| Compound | Space group | Method | Result |
|---|---|---|---|
| In2CuAsSe2 | I-4m2 | r2SCAN+rVV10 | solar-weighted absorptance of an optically thick sample 69 %; T_vis of a 10 nm film 53 %; width of the photon-energy range with hyperbolic dispersion 0.00 eV; average interband contribution to Im(ε) in the 800–2500 nm range 3.7 |
| Zn5Lu4Ge6 | Cmc2_1 | r²SCAN | solar-weighted absorptance of an optically thick sample 48 %; T_vis of a 10 nm film 16 %; width of the photon-energy range with hyperbolic dispersion 0.00 eV; average interband contribution to Im(ε) in the 800–2500 nm range 22 |
| Mo2TiSe4S2 | P3m1 | r2SCAN+rVV10 | solar-weighted absorptance of an optically thick sample 63 %; T_vis of a 10 nm film 36 %; width of the photon-energy range with hyperbolic dispersion 0.00 eV; average interband contribution to Im(ε) in the 800–2500 nm range 1.2 |
| half-Heusler BiIrHf | - | r²SCAN | solar-weighted absorptance of an optically thick sample 58 %; T_vis of a 10 nm film 30 %; average interband contribution to Im(ε) in the 800–2500 nm range 5.1 |
| Zn2Au2Sr3P4 | P-3m1 | r²SCAN | solar-weighted absorptance of an optically thick sample 66 %; T_vis of a 10 nm film 36 %; width of the photon-energy range with hyperbolic dispersion 0.00 eV; average interband contribution to Im(ε) in the 800–2500 nm range 4.6 |
| La4GeSb2Te | P2/m | r2SCAN+rVV10 | solar-weighted absorptance of an optically thick sample 63 %; T_vis of a 10 nm film 42 %; width of the photon-energy range with hyperbolic dispersion 0.00 eV; average interband contribution to Im(ε) in the 800–2500 nm range 13 |
| Ta2PdTe5 | Cmcm | r2SCAN+rVV10 | solar-weighted absorptance of an optically thick sample 59 %; T_vis of a 10 nm film 33 %; width of the photon-energy range with hyperbolic dispersion 0.00 eV; average interband contribution to Im(ε) in the 800–2500 nm range 14 |
| In4GeSb2Po | I-42m | r2SCAN+rVV10 | solar-weighted absorptance of an optically thick sample 59 %; T_vis of a 10 nm film 33 %; width of the photon-energy range with hyperbolic dispersion 0.00 eV; average interband contribution to Im(ε) in the 800–2500 nm range 4.7 |